Computed values

CaBi2TiO6 (space group R3) / r2SCAN meta-GGA / maximum polar-mode LO frequency ωLO 679 cm-1
tetragonal lanthanum oxide chloride / r2SCAN meta-GGA / maximum polar-mode LO frequency ωLO 536 cm-1
Al2Se2S (space group Imm2) / r2SCAN and r2SCAN+rVV10 / maximum polar-mode LO frequency ωLO 545 cm-1
AuInS (space group P21/c) / r2SCAN meta-GGA / maximum polar-mode LO frequency ωLO 306 cm-1
Ba3AgNb2O9 (space group C2/m) / r2SCAN and HSE06 / maximum polar-mode LO frequency ωLO 812 cm-1
hilgardite-1A (Ca2B5O9Cl·H2O) (space group P1) / r2SCAN meta-GGA / maximum polar-mode LO frequency ωLO 3652 cm-1
BaP (space group P-62m) / r2SCAN and r2SCAN+rVV10 / maximum polar-mode LO frequency ωLO 243 cm-1
W2MoS6 (space group P-6m2) / r2SCAN and r2SCAN+rVV10 / maximum polar-mode LO frequency ωLO 473 cm-1